tetragonal GaNiMn2 (P4/nmm, No. 129) by r²SCAN → B_0 124 GPa